DFT results

Zn6Cd2SeTe7 (Pmm2) | DFT (r2SCAN) | lowest photon energy hν with α ≥ 10 μm⁻¹ 2.616 eV | spectral reflectance at 589 nm 26.48 % | n at 589 nm 3.114 | n at 193 nm 1.825
SnPb5S3Te3 (Cm) | hybrid DFT (HSE06) | lowest photon energy hν with α ≥ 10 μm⁻¹ 1.736 eV | spectral reflectance at 589 nm 49.84 % | n at 589 nm 5.479 | k (589 nm) 1.310 | n at 193 nm 1.016 | k (193 nm) 1.851
trigonal scandium indium chromium oxide (ScInCr₂O₈) (P3̄m1) | hybrid DFT (HSE06) | lowest photon energy hν with α ≥ 10 μm⁻¹ 3.275 eV | spectral reflectance at 589 nm 13.46 % | n at 589 nm 2.159 | k (589 nm) 0.000 | n at 193 nm 2.124 | k (193 nm) 1.226
MgGa2GeN4 (Amm2) | DFT (r2SCAN) | lowest photon energy hν with α ≥ 10 μm⁻¹ 3.697 eV | spectral reflectance at 589 nm 17.04 % | n at 589 nm 2.397 | k (589 nm) 0.132 | n at 193 nm 2.865 | k (193 nm) 1.029
trigonal cesium rubidium sodium arsenide (CsRb₂Na₁₅As₆) (P31m) | DFT (r2SCAN) | lowest photon energy hν with α ≥ 10 μm⁻¹ 1.750 eV | spectral reflectance at 589 nm 30.67 % | n at 589 nm 3.154 | k (589 nm) 0.971 | n at 193 nm 0.774 | k (193 nm) 1.327
monoclinic yttrium bismuth molybdenum nitride (YBi₃Mo₄N₁₂) (C2) | DSH | lowest photon energy hν with α ≥ 10 μm⁻¹ 2.474 eV | spectral reflectance at 589 nm 31.42 % | n at 589 nm 3.536 | k (589 nm) 0.222 | n at 193 nm 2.297 | k (193 nm) 2.027
orthorhombic Ba₂Lu₂CuAgS₆ (Amm2) | DFT (r2SCAN) | lowest photon energy hν with α ≥ 10 μm⁻¹ 3.434 eV | spectral reflectance at 589 nm 22.02 % | n at 589 nm 2.768 | k (589 nm) 0.038 | n at 193 nm 2.253 | k (193 nm) 1.514
monoclinic Zn₄S₃Se (Cm) | N12 | lowest photon energy hν with α ≥ 10 μm⁻¹ 3.583 eV | spectral reflectance at 589 nm 20.89 % | n at 589 nm 2.683 | k (589 nm) 0.035 | n at 193 nm 2.432 | k (193 nm) 2.549
monoclinic indium aluminum gallium antimonide (InAl₃GaSb₅) (Cm) | DFT (PBEsol) | lowest photon energy hν with α ≥ 10 μm⁻¹ 1.673 eV | spectral reflectance at 589 nm 44.79 % | n at 589 nm 4.454 | n at 193 nm 0.715 | k (193 nm) 2.115
PbMgSnSe3 (C2) | hybrid DFT (HSE06) | lowest photon energy hν with α ≥ 10 μm⁻¹ 1.921 eV | spectral reflectance at 589 nm 40.67 % | n at 589 nm 4.351 | k (589 nm) 0.837 | n at 193 nm 1.410 | k (193 nm) 1.693
orthorhombic-II zirconium(IV) oxide | r²SCANh | lowest photon energy hν with α ≥ 10 μm⁻¹ 5.820 eV | spectral reflectance at 589 nm 16.11 % | n at 589 nm 2.341 | k (589 nm) 0.000 | n at 193 nm 3.335 | k (193 nm) 0.498 [experiment: ZrO2 (phase not stated): refractive index 2.2 (mean index)]
YCuMo2O8 (P-1) | DFT (r2SCAN) (remark: doubtful: the cell's symmetry or starting geometry may have kept it from a lower structure) | lowest photon energy hν with α ≥ 10 μm⁻¹ 1.669 eV | spectral reflectance at 589 nm 29.33 % | n at 589 nm 2.700 | k (589 nm) 1.261
Ba3SrSnS5 (Cm) | DFT (PBEsol) | lowest photon energy hν with α ≥ 10 μm⁻¹ 1.646 eV | n at 193 nm 1.940 | k (193 nm) 1.602
monoclinic Mg₂Ga₂AlVS₆Se₂ (Cm) | hybrid DFT (HSE06) | lowest photon energy hν with α ≥ 10 μm⁻¹ 4.159 eV | spectral reflectance at 589 nm 16.40 % | n at 589 nm 2.361 | k (589 nm) 0.001 | n at 193 nm 2.596 | k (193 nm) 1.013
monoclinic aluminum gallium carbide (Al₃Ga₅C₆) (Pm) | DFT-LDA | lowest photon energy hν with α ≥ 10 μm⁻¹ 2.721 eV | spectral reflectance at 589 nm 31.85 % | n at 589 nm 3.586 | k (589 nm) 0.123 | n at 193 nm 2.497 | k (193 nm) 2.405
monoclinic Ag₂AlBS₄ (C2) | DSH | lowest photon energy hν with α ≥ 10 μm⁻¹ 4.548 eV | spectral reflectance at 589 nm 18.83 % | n at 589 nm 2.533 | k (589 nm) 0.000 | n at 193 nm 2.917 | k (193 nm) 1.585
orthorhombic HfO₂ (hafnium(IV) oxide) (Pbcn) | DFT (PBEsol) | lowest photon energy hν with α ≥ 10 μm⁻¹ 5.350 eV | spectral reflectance at 589 nm 14.86 % | n at 589 nm 2.255 | k (589 nm) 0.000 | n at 193 nm 2.864 | k (193 nm) 1.557 [experiment: HfO2 (phase not stated): refractive index 1.95 (infrared)]
monoclinic gold copper silver sulfide (Au₂CuAgS₈) (P2) | hybrid DFT (HSE06) | lowest photon energy hν with α ≥ 10 μm⁻¹ 1.618 eV | spectral reflectance at 589 nm 39.89 % | k (589 nm) 1.817 | n at 193 nm 2.127 | k (193 nm) 1.343
tetragonal cadmium magnesium oxide (CdMg₄O₅) (I4̄) | N12 | lowest photon energy hν with α ≥ 10 μm⁻¹ 3.543 eV | spectral reflectance at 589 nm 10.10 % | n at 589 nm 1.932 | k (589 nm) 0.000 | n at 193 nm 2.116 | k (193 nm) 0.301
monoclinic silver scandium aluminum oxide (Ag₃Sc₂AlO₆) (C2/m) | hybrid DFT (HSE06) | lowest photon energy hν with α ≥ 10 μm⁻¹ 4.132 eV | spectral reflectance at 589 nm 15.24 % | n at 589 nm 2.281 | k (589 nm) 0.000 | n at 193 nm 1.898 | k (193 nm) 1.321
rhombohedral CuNO₃ (cuprous nitrate) (R3̄c) | DFT (r2SCAN) | lowest photon energy hν with α ≥ 10 μm⁻¹ 0.876 eV | spectral reflectance at 589 nm 51.12 % | n at 589 nm 1.494 | k (589 nm) 2.451 | n at 193 nm 1.582 | k (193 nm) 0.811
monoclinic HfSSe (P2₁/m) | HSEsol | lowest photon energy hν with α ≥ 10 μm⁻¹ 2.288 eV | spectral reflectance at 589 nm 33.39 % | n at 589 nm 3.732 | k (589 nm) 0.138 | n at 193 nm 2.508 | k (193 nm) 1.750
orthorhombic Na₂AgAsS₄ (Pmn2₁) | mTASK | lowest photon energy hν with α ≥ 10 μm⁻¹ 3.060 eV | spectral reflectance at 589 nm 12.51 % | n at 589 nm 2.095 | n at 193 nm 1.855 | k (193 nm) 0.838
orthorhombic CdGeAsP (I2₁2₁2₁) | hybrid DFT (HSE06) | lowest photon energy hν with α ≥ 10 μm⁻¹ 2.180 eV | spectral reflectance at 589 nm 37.99 % | n at 589 nm 4.184 | k (589 nm) 0.341 | n at 193 nm 1.705 | k (193 nm) 2.558